Relaxed structures from a DFT study of Pt (Fm-3m); in tension along [100]

They can include metastable forms, forms that only their symmetry keeps from distorting, and reference structures, such as a clean host or a free molecule. Many lattices were held, and may come from another functional.

The crystal (Pt), relaxed in r2SCAN with its tensile strain held at 1% and its other strains free:
{"group": "I4/mmm", "cell": {"a": 2.774, "c": 3.979}, "sites": [["Pt", "2a", 0, 0, 0]]}

The crystal (Pt), relaxed in r2SCAN with its tensile strain held at 2.5% and its other strains free:
{"group": "I4/mmm", "cell": {"a": 2.758, "c": 4.038}, "sites": [["Pt", "2a", 0, 0, 0]]}

The crystal (Pt), relaxed in r2SCAN with its tensile strain held at 5% and its other strains free:
{"group": "I4/mmm", "cell": {"a": 2.734, "c": 4.137}, "sites": [["Pt", "2a", 0, 0, 0]]}

The crystal (Pt), relaxed in r2SCAN with its tensile strain held at 7.5% and its other strains free:
{"group": "I4/mmm", "cell": {"a": 2.712, "c": 4.235}, "sites": [["Pt", "2a", 0, 0, 0]]}

The crystal (Pt), relaxed in r2SCAN with its tensile strain held at 10% and its other strains free:
{"group": "I4/mmm", "cell": {"a": 2.693, "c": 4.334}, "sites": [["Pt", "2a", 0, 0, 0]]}

The crystal (Pt), relaxed in r2SCAN with its tensile strain held at 12.5% and its other strains free:
{"group": "I4/mmm", "cell": {"a": 2.676, "c": 4.432}, "sites": [["Pt", "2a", 0, 0, 0]]}

The crystal (Pt), relaxed in r2SCAN with its tensile strain held at 15% and its other strains free:
{"group": "I4/mmm", "cell": {"a": 2.663, "c": 4.531}, "sites": [["Pt", "2a", 0, 0, 0]]}

The crystal (Pt), relaxed in r2SCAN with its tensile strain held at 17.5% and its other strains free:
{"group": "I4/mmm", "cell": {"a": 2.651, "c": 4.629}, "sites": [["Pt", "2a", 0, 0, 0]]}

The crystal (Pt), relaxed in r2SCAN with its tensile strain held at 20% and its other strains free:
{"group": "I4/mmm", "cell": {"a": 2.64, "c": 4.728}, "sites": [["Pt", "2a", 0, 0, 0]]}

The crystal (Pt), relaxed in r2SCAN with its tensile strain held at 22.5% and its other strains free:
{"group": "I4/mmm", "cell": {"a": 2.628, "c": 4.826}, "sites": [["Pt", "2a", 0, 0, 0]]}

The crystal (Pt), relaxed in r2SCAN with its tensile strain held at 25% and its other strains free:
{"group": "I4/mmm", "cell": {"a": 2.617, "c": 4.925}, "sites": [["Pt", "2a", 0, 0, 0]]}

The crystal (Pt), relaxed in r2SCAN with its tensile strain held at 27.5% and its other strains free:
{"group": "I4/mmm", "cell": {"a": 2.609, "c": 5.023}, "sites": [["Pt", "2a", 0, 0, 0]]}

The crystal (Pt), relaxed in r2SCAN with its tensile strain held at 32.5% and its other strains free:
{"group": "I4/mmm", "cell": {"a": 2.593, "c": 5.22}, "sites": [["Pt", "2a", 0, 0, 0]]}

The crystal (Pt), relaxed in r2SCAN with its tensile strain held at 35% and its other strains free:
{"group": "I4/mmm", "cell": {"a": 2.586, "c": 5.319}, "sites": [["Pt", "2a", 0, 0, 0]]}

The crystal (Pt), relaxed in r2SCAN with its tensile strain held at 37.5% and its other strains free:
{"group": "I4/mmm", "cell": {"a": 2.581, "c": 5.417}, "sites": [["Pt", "2a", 0, 0, 0]]}

The crystal (Pt), relaxed in r2SCAN with its tensile strain held at 40% and its other strains free:
{"group": "I4/mmm", "cell": {"a": 2.576, "c": 5.516}, "sites": [["Pt", "2a", 0, 0, 0]]}

The crystal (Pt), relaxed in r2SCAN with its tensile strain held at 30% and its other strains free:
{"group": "I4/mmm", "cell": {"a": 2.6, "c": 5.122}, "sites": [["Pt", "2a", 0, 0, 0]]}

The crystal (Pt), relaxed in PBEsol with its tensile strain held at 1% and its other strains free:
{"group": "I4/mmm", "cell": {"a": 2.759, "c": 3.957}, "sites": [["Pt", "2a", 0, 0, 0]]}

The crystal (Pt), relaxed in PBEsol with its tensile strain held at 2.5% and its other strains free:
{"group": "I4/mmm", "cell": {"a": 2.743, "c": 4.016}, "sites": [["Pt", "2a", 0, 0, 0]]}

The crystal (Pt), relaxed in PBEsol with its tensile strain held at 5% and its other strains free:
{"group": "I4/mmm", "cell": {"a": 2.72, "c": 4.114}, "sites": [["Pt", "2a", 0, 0, 0]]}

The crystal (Pt), relaxed in PBEsol with its tensile strain held at 7.5% and its other strains free:
{"group": "I4/mmm", "cell": {"a": 2.698, "c": 4.212}, "sites": [["Pt", "2a", 0, 0, 0]]}

The crystal (Pt), relaxed in PBEsol with its tensile strain held at 10% and its other strains free:
{"group": "I4/mmm", "cell": {"a": 2.678, "c": 4.31}, "sites": [["Pt", "2a", 0, 0, 0]]}

The crystal (Pt), relaxed in PBEsol with its tensile strain held at 12.5% and its other strains free:
{"group": "I4/mmm", "cell": {"a": 2.662, "c": 4.408}, "sites": [["Pt", "2a", 0, 0, 0]]}

The crystal (Pt), relaxed in PBEsol with its tensile strain held at 15% and its other strains free:
{"group": "I4/mmm", "cell": {"a": 2.648, "c": 4.506}, "sites": [["Pt", "2a", 0, 0, 0]]}

The crystal (Pt), relaxed in PBEsol with its tensile strain held at 17.5% and its other strains free:
{"group": "I4/mmm", "cell": {"a": 2.636, "c": 4.604}, "sites": [["Pt", "2a", 0, 0, 0]]}

The crystal (Pt), relaxed in PBEsol with its tensile strain held at 20% and its other strains free:
{"group": "I4/mmm", "cell": {"a": 2.625, "c": 4.702}, "sites": [["Pt", "2a", 0, 0, 0]]}

The crystal (Pt), relaxed in PBEsol with its tensile strain held at 22.5% and its other strains free:
{"group": "I4/mmm", "cell": {"a": 2.613, "c": 4.8}, "sites": [["Pt", "2a", 0, 0, 0]]}

The crystal (Pt), relaxed in PBEsol with its tensile strain held at 25% and its other strains free:
{"group": "I4/mmm", "cell": {"a": 2.603, "c": 4.897}, "sites": [["Pt", "2a", 0, 0, 0]]}

The crystal (Pt), relaxed in PBEsol with its tensile strain held at 27.5% and its other strains free:
{"group": "I4/mmm", "cell": {"a": 2.595, "c": 4.995}, "sites": [["Pt", "2a", 0, 0, 0]]}

The crystal (Pt), relaxed in PBEsol with its tensile strain held at 30% and its other strains free:
{"group": "I4/mmm", "cell": {"a": 2.587, "c": 5.093}, "sites": [["Pt", "2a", 0, 0, 0]]}

The crystal (Pt), relaxed in PBEsol with its tensile strain held at 35% and its other strains free:
{"group": "I4/mmm", "cell": {"a": 2.573, "c": 5.289}, "sites": [["Pt", "2a", 0, 0, 0]]}

The crystal (Pt), relaxed in PBEsol with its tensile strain held at 37.5% and its other strains free:
{"group": "I4/mmm", "cell": {"a": 2.567, "c": 5.387}, "sites": [["Pt", "2a", 0, 0, 0]]}

The crystal (Pt), relaxed in PBEsol with its tensile strain held at 40% and its other strains free:
{"group": "I4/mmm", "cell": {"a": 2.562, "c": 5.485}, "sites": [["Pt", "2a", 0, 0, 0]]}

The crystal (Pt), relaxed in PBEsol with its tensile strain held at 32.5% and its other strains free:
{"group": "I4/mmm", "cell": {"a": 2.579, "c": 5.191}, "sites": [["Pt", "2a", 0, 0, 0]]}

The crystal (Pt), relaxed in RPBE with its tensile strain held at 1% and its other strains free:
{"group": "I4/mmm", "cell": {"a": 2.812, "c": 4.033}, "sites": [["Pt", "2a", 0, 0, 0]]}

The crystal (Pt), relaxed in RPBE with its tensile strain held at 2.5% and its other strains free:
{"group": "I4/mmm", "cell": {"a": 2.796, "c": 4.092}, "sites": [["Pt", "2a", 0, 0, 0]]}

The crystal (Pt), relaxed in RPBE with its tensile strain held at 5% and its other strains free:
{"group": "I4/mmm", "cell": {"a": 2.771, "c": 4.192}, "sites": [["Pt", "2a", 0, 0, 0]]}

The crystal (Pt), relaxed in RPBE with its tensile strain held at 7.5% and its other strains free:
{"group": "I4/mmm", "cell": {"a": 2.749, "c": 4.292}, "sites": [["Pt", "2a", 0, 0, 0]]}

The crystal (Pt), relaxed in RPBE with its tensile strain held at 10% and its other strains free:
{"group": "I4/mmm", "cell": {"a": 2.73, "c": 4.392}, "sites": [["Pt", "2a", 0, 0, 0]]}

The crystal (Pt), relaxed in RPBE with its tensile strain held at 12.5% and its other strains free:
{"group": "I4/mmm", "cell": {"a": 2.714, "c": 4.492}, "sites": [["Pt", "2a", 0, 0, 0]]}

The crystal (Pt), relaxed in RPBE with its tensile strain held at 15% and its other strains free:
{"group": "I4/mmm", "cell": {"a": 2.7, "c": 4.592}, "sites": [["Pt", "2a", 0, 0, 0]]}

The crystal (Pt), relaxed in RPBE with its tensile strain held at 17.5% and its other strains free:
{"group": "I4/mmm", "cell": {"a": 2.689, "c": 4.691}, "sites": [["Pt", "2a", 0, 0, 0]]}

The crystal (Pt), relaxed in RPBE with its tensile strain held at 20% and its other strains free:
{"group": "I4/mmm", "cell": {"a": 2.677, "c": 4.791}, "sites": [["Pt", "2a", 0, 0, 0]]}

The crystal (Pt), relaxed in RPBE with its tensile strain held at 22.5% and its other strains free:
{"group": "I4/mmm", "cell": {"a": 2.666, "c": 4.891}, "sites": [["Pt", "2a", 0, 0, 0]]}

The crystal (Pt), relaxed in RPBE with its tensile strain held at 25% and its other strains free:
{"group": "I4/mmm", "cell": {"a": 2.656, "c": 4.991}, "sites": [["Pt", "2a", 0, 0, 0]]}

The crystal (Pt), relaxed in RPBE with its tensile strain held at 27.5% and its other strains free:
{"group": "I4/mmm", "cell": {"a": 2.648, "c": 5.091}, "sites": [["Pt", "2a", 0, 0, 0]]}

The crystal (Pt), relaxed in RPBE with its tensile strain held at 32.5% and its other strains free:
{"group": "I4/mmm", "cell": {"a": 2.632, "c": 5.29}, "sites": [["Pt", "2a", 0, 0, 0]]}

The crystal (Pt), relaxed in RPBE with its tensile strain held at 35% and its other strains free:
{"group": "I4/mmm", "cell": {"a": 2.626, "c": 5.39}, "sites": [["Pt", "2a", 0, 0, 0]]}

The crystal (Pt), relaxed in RPBE with its tensile strain held at 37.5% and its other strains free:
{"group": "I4/mmm", "cell": {"a": 2.621, "c": 5.49}, "sites": [["Pt", "2a", 0, 0, 0]]}

The crystal (Pt), relaxed in RPBE with its tensile strain held at 30% and its other strains free:
{"group": "I4/mmm", "cell": {"a": 2.64, "c": 5.19}, "sites": [["Pt", "2a", 0, 0, 0]]}
